Computed values

* CrCu2ZnN (P4/mmm, no. 123), (001) plane strained biaxially by -4.5%: DFT (PBEsol) mean density of states in a window of roughly ±0.2 eV centred on E_F 0.515 states/eV per atom, spin polarisation in the vicinity of the Fermi level 41.46 %, largest atomic spin magnetic moment 1.243 Bohr magnetons, spin-orbit-induced magnetic anisotropy energy (positive for an easy axis) -0.015 meV/atom, MAE per unit volume (positive for easy-axis anisotropy) -0.228 MJ/m³, orbital moment m_orb of the most strongly magnetic element -0.009 Bohr magnetons
* Nb5Au3 (P4/mmm, no. 123): MS1 (remark: doubtful: it includes the strain energy of another functional's geometry) E_f -0.22 eV/atom
* InSnCrCl6 (P3), +1.5% shear strain between [1-100] and [11-20]: rVV10 (remark: doubtful) electron effective mass m* 1.71 m₀
* BaZnAlGa2 (Imm2, no. 44): DFT (PBEsol) frequency of the lowest Γ-point optical mode (negative values denote imaginary frequencies) 77.43 cm⁻¹
* NiAs-type barium oxide, (11-20) plane strained biaxially by -1.6%: revM06 theoretical direct gap E_g,dir 5.401 eV, optical transition energy (median) 11.09 eV [experiment: unstrained BaO (NaCl type, Fm-3m): smallest direct gap 3.98 eV (single crystal, 2 K, direct gap at X point)]
* CsBiSSe (R3m, no. 160), (0001) plane strained biaxially by +1.6%: HSE06 hybrid DFT strain perpendicular to the (0001) plane -1.137 %
* Hf4AuGeC2 (P-6m2, no. 187): r2SCAN+SOC average volume per atom 16.1 Å³ per atom
* AgZnGaSe3 (Cm, no. 8), uniaxial [010] strain of +1.5%: r2SCAN meta-GGA strain energy per atom 1.054 meV/atom, applied uniaxial stress (σ > 0 for tension) 0.918 GPa